First-principles data

## the C54 TiSi2(001) / 7.7 Cl atoms per nm² / bcc Mo(110) junction, listed from the bottom up, matched at 4:11 surface cells, strained by up to 2%, each crystal's close-packed rows turned from the last one's by 13°, with a the shortest axis and c the longest
LAK + Landauer transport results
remark: the same calculation in r2SCAN missed its lab check on sharp joins of pure metals; an idealized interface; a lower structure may exist
specific resistance: 3.54 fΩ m²
mean electron reflection probability (incident from the lower TiSi2): 62.1 %
mean electron reflection probability (incident from the upper Mo): 81.6 %
Landauer conductance per area: 0.2027 ×10¹⁵ S/m²

## Cu-Cu contact between fcc (111) faces with interfacial O at 7.5 at/nm², aligned leads with parallel close-packed rows, layers given bottom to top
PBEsol + Landauer transport results
remark: the same calculation in r2SCAN missed its lab check on sharp joins of pure metals; an idealized interface
specific resistance: 1.19 fΩ m²
mean electron reflection probability: 57.0 %
Landauer conductance per area: 0.4788 ×10¹⁵ S/m²

## (101̄1) twin grain boundary in WC-structured MoP
PBEsol + Landauer transport results
remark: the same calculation in r2SCAN missed its lab check on pure metals' clean boundaries
specific resistance: 1.37 fΩ m²
mean electron reflection probability: 48.9 %
Landauer conductance per area: 0.3581 ×10¹⁵ S/m²

## Σ3 (112)[1-10] symmetric tilt grain boundary (coherent twin) in bcc W
PBEsol + Landauer transport results
remark: the same calculation in r2SCAN missed its lab check
specific resistance: 0.960 fΩ m²
mean electron reflection probability: 46.9 %
Landauer conductance per area: 0.4887 ×10¹⁵ S/m²

## body-centred cubic Mo(110) / Si / body-centred cubic Mo(110) stack with Si at 12.5 × 10¹⁴ cm⁻², listed in order from bottom to top, close-packed rows aligned in plane
PBEsol + Landauer transport results
remark: the same calculation in r2SCAN missed its lab check on sharp joins of pure metals; an idealized interface; a lower structure may exist
specific resistance: 1.40 fΩ m²
mean electron reflection probability: 62.6 %
Landauer conductance per area: 0.4461 ×10¹⁵ S/m²

## the (43-71) twin boundary in hcp Ru
LAK + Landauer transport results
remark: the same calculation in r2SCAN missed its lab check
specific resistance: 0.406 fΩ m²
mean electron reflection probability: 37.7 %
Landauer conductance per area: 0.9282 ×10¹⁵ S/m²

## hcp Ru(0001) / 1 atomic plane of bcc Mo(110) / hcp Ru(0001) junction, stack listed bottom to top, 15:14:15 surface unit cells, maximum strain 1.8%, twist between close-packed rows of successive crystals 11° then 11°
r2SCAN + Landauer transport results
remark: this method missed its lab check on sharp joins of pure metals; an idealized interface; a layer is distorted or partly rebuilt
specific resistance: 0.469 fΩ m²
mean electron reflection probability: 43.9 %
Landauer conductance per area: 0.9367 ×10¹⁵ S/m²

## Σ9 (114)[1-10] symmetric tilt grain boundary in fluorite NiSi2
PBEsol + Landauer transport results
remark: the same calculation in r2SCAN missed its lab check on pure metals' clean boundaries; a lower structure may exist
specific resistance: 3.74 fΩ m²
mean electron reflection probability: 68.0 %
Landauer conductance per area: 0.1820 ×10¹⁵ S/m²

## the D513 Ni2Al3(11-20) / 7.4 O atoms per nm² / D513 Ni2Al3(11-20) junction, listed from the bottom up, close-packed rows parallel
LAK + Landauer transport results
remark: the same calculation in r2SCAN missed its lab check on sharp joins of pure metals; an idealized interface; a lower structure may exist
specific resistance: 3.08 fΩ m²
mean electron reflection probability: 62.9 %
Landauer conductance per area: 0.2040 ×10¹⁵ S/m²

## bcc W(110) / one sheet of 2H-TaS2 / bcc W(110) junction, listed bottom to top, matched 11:8:11 in surface cells, largest strain 2%, twist angles 11° then 11° between close-packed rows of neighbouring layers, using the sheet's zigzag rows
LAK + Landauer transport results
remark: the same calculation in r2SCAN missed its lab check on sharp joins of pure metals; an idealized interface
specific resistance: 10.0 fΩ m²
mean electron reflection probability: 87.8 %
Landauer conductance per area: 0.08754 ×10¹⁵ S/m²

## Σ19 (532)[-111] symmetric tilt grain boundary in fcc Ir
PBEsol with spin–orbit coupling + Landauer transport results
remark: the same calculation in r2SCAN missed its lab check
specific resistance: 0.648 fΩ m²
mean electron reflection probability: 55.3 %
Landauer conductance per area: 0.8525 ×10¹⁵ S/m²

## the Σ25 (534)[11-2] symmetric tilt grain boundary in CsCl-type RuAl
LDA + Landauer transport results
remark: the same calculation in r2SCAN missed its lab check on pure metals' clean boundaries; its magnetic state is unsure
specific resistance: 1.08 fΩ m²
mean electron reflection probability: 59.8 %
Landauer conductance per area: 0.5553 ×10¹⁵ S/m²

## (213̄2) twin boundary of HCP Zr
PBEsol + Landauer transport results
remark: the same calculation in r2SCAN missed its lab check
specific resistance: 2.92 fΩ m²
mean electron reflection probability: 60.8 %
Landauer conductance per area: 0.2084 ×10¹⁵ S/m²

## the Σ15 (5-12)[11-2] symmetric tilt grain boundary in fluorite CoSi2
PBEsol + Landauer transport results
remark: the same calculation in r2SCAN missed its lab check on pure metals' clean boundaries; a lower structure may exist
specific resistance: 1.76 fΩ m²
mean electron reflection probability: 58.8 %
Landauer conductance per area: 0.3338 ×10¹⁵ S/m²

## Σ17 (334)[1-10] symmetric tilt grain boundary in CsCl-type RhAl
r2SCAN + Landauer transport results
remark: this method missed its lab check on pure metals' clean boundaries; a lower structure may exist
specific resistance: 3.10 fΩ m²
mean electron reflection probability: 56.6 %
Landauer conductance per area: 0.1825 ×10¹⁵ S/m²

## the Σ5 (210)[001] symmetric tilt grain boundary in bcc Nb
r2SCAN + Landauer transport results
remark: this method missed its lab check
specific resistance: 0.520 fΩ m²
mean electron reflection probability: 49.7 %
Landauer conductance per area: 0.9562 ×10¹⁵ S/m²